Calculated properties

Crystal	Space group	Case	Method	Remark	Result
SnTe2	Pa-3	+3% biaxial strain in the (111) plane, other dimensions held	r2SCAN	doubtful	average DOS within approximately ±0.4 eV of the Fermi level 0.412 states/eV per atom
molybdenum cobalt silicide MoCoSi	Pnma	-	r2SCAN	-	average DOS within approximately ±0.4 eV of the Fermi level 0.773 states/eV per atom
silver gold cadmium antimonide Ag₇AuCd₂Sb	Cm	on the lattice of Ag7AuGa2Sb	HSE06	-	average DOS within approximately ±0.4 eV of the Fermi level 0.223 states/eV per atom
RuCoNi2Si8	R-3m	at 6 GPa	HSE06	-	average DOS within approximately ±0.4 eV of the Fermi level 0.201 states/eV per atom
intermetallic CoRu₅Sn₆	C2/m	+2.4% biaxial strain in the (001) plane, other dimensions held	PBEsol	-	average DOS within approximately ±0.4 eV of the Fermi level 1.115 states/eV per atom; degree of spin polarisation around E_F -27.17 %; highest spin moment of any atom 1.278 Bohr magnetons; E_strained − E_unstrained 20.98 meV per atom; average in-plane stress (σ_xx + σ_yy)/2 (tensile > 0) 6.845 GPa
intermetallic Fe₂Co₂Cu₅Au₃	Cm	-1.5% biaxial strain in the (001) plane, other dimensions held	HSE06	-	average DOS within approximately ±0.4 eV of the Fermi level 0.260 states/eV per atom; degree of spin polarisation around E_F -15.91 %; highest spin moment of any atom 3.215 Bohr magnetons
vanadium gallium boride V₄GaB	P4/mcc	-	rSCAN	-	average DOS within approximately ±0.4 eV of the Fermi level 0.633 states/eV per atom
intermetallic NbRu₅RhAl₅	I4̄m2	-	r2SCAN	-	average DOS within approximately ±0.4 eV of the Fermi level 0.478 states/eV per atom; Hill-averaged shear modulus G_H 122.1 GPa; VRH Young's modulus 310.6 GPa; C11 391.0 GPa; C12 140.9 GPa; C13 146.0 GPa
intermetallic CoNiCu₉Al	P3m1	-	MS0	-	average DOS within approximately ±0.4 eV of the Fermi level 0.381 states/eV per atom; degree of spin polarisation around E_F -4.55 %; highest spin moment of any atom 1.854 Bohr magnetons
strontium lead vanadium oxide SrPb₃V₂O₈	Amm2	on the lattice of Ba3SrV2O8	r2SCAN	-	average DOS within approximately ±0.4 eV of the Fermi level 0.261 states/eV per atom; degree of spin polarisation around E_F 99.28 %; highest spin moment of any atom 1.043 Bohr magnetons
intermetallic Fe₂Co₂Al₇	C2/m	-	LDA+SOC	-	average DOS within approximately ±0.4 eV of the Fermi level 0.685 states/eV per atom; highest spin moment of any atom 0.844 Bohr magnetons; maximum magnitude of the site-projected orbital moment 0.030 Bohr magnetons
gadolinium yttrium copper oxide GdY₃Cu₂O₈	Amm2	-2% uniaxial strain along [010]	PBEsol	-	average DOS within approximately ±0.4 eV of the Fermi level 0.114 states/eV per atom; degree of spin polarisation around E_F 6.34 %; highest spin moment of any atom 6.834 Bohr magnetons; E_strained − E_unstrained 5.354 meV per atom; σ (uniaxial, tension positive) -7.053 GPa
CSi₂Sn₉	P3m1	-1.6% uniaxial strain along [1-100]	r2SCAN	-	average DOS within approximately ±0.4 eV of the Fermi level 0.185 states/eV per atom; E_strained − E_unstrained 1.925 meV per atom; σ (uniaxial, tension positive) -1.199 GPa
I₂O	I4₁/amd	at 0.5 GPa	r2SCAN+D3(BJ)	-	average DOS within approximately ±0.4 eV of the Fermi level 0.575 states/eV per atom
FeIr3	Pm-3m	-	BEEF-vdW	-	average DOS within approximately ±0.4 eV of the Fermi level 1.080 states/eV per atom; highest spin moment of any atom 2.471 Bohr magnetons
Ge₃Pb₅Sn₈	Pm	-	r2SCAN	-	average DOS within approximately ±0.4 eV of the Fermi level 0.159 states/eV per atom